First-principles data

| crystal | symmetry | functional | formation energy from the elements [eV/atom] |
|---|---|---|---|
| Cu2InCrS4 | Pm | r²SCAN | -0.63 |
| Au-Hg-Tl compound Au4HgTl2 | R-3m | GGA-PBEsol | 0.02 |
| RbAlF4 | Amm2 | r²SCAN | -3.62 |
| CeThSi4 | P6/mmm | GGA-PBE | -0.64 |
| NaBaP | P4/nmm | r²SCAN | -0.96 |
| Hf2Cu | I4/mcm | r2SCAN+rVV10 | -0.09 |
| potassium mercury tin selenide (K2HgSnSe4) | I-42m | r2SCAN+rVV10 | -0.88 |
| thallium iridium iodide (TlIrI6) | R-3m | rev-vdW-DF2 | -0.09 |
| SrHg2Sb | Cmcm | r²SCAN | -0.54 |
| sodium thallium sulfide (NaTlS2) | I4_1/amd | r²SCAN | -0.68 |
| Sr-Hg compound SrHg2 | Imma | r²SCAN | -0.56 |
| Ti-Re-In compound Ti2ReIn | Fm-3m | r²SCAN | -0.28 |
| ordered Cs0.5K0.5Br | Fm-3m | r2SCAN+rVV10 | -1.97 |
| Na-Ag-Bi compound NaAgBi | P6_3/mmc | r²SCAN | -0.17 |
| palladium platinum phosphide (PdPtP4) | P2_1/c | r²SCAN | -0.61 |
| BiCdCaBaAs | Cmc2_1 | HSE | -0.98 |
| SbAsO3 | Pca2_1 | r2SCAN+rVV10 | -1.35 |
| scandium zirconium silicide (Sc2ZrSi2) | P4/mbm | r²SCAN | -0.75 |
| MgZn2-type Au2K | - | DFT-LDA | -0.29 |
| sodium aluminum sulfide (NaAlS2) | I-42d | r²SCAN | -1.42 |
| Co-Ni-Be compound CoNiBe3 | I4mm | r²SCAN | -0.31 |
| CsRb2BiO4 | Pmn21 | r²SCAN | -1.37 |
| calcium silver vanadium oxide (CaAgVO4) | Cmcm | r2SCAN+rVV10 | -2.44 |
| lithium thorium chloride (Li2ThCl6) | P-31m | r²SCAN | -2.29 |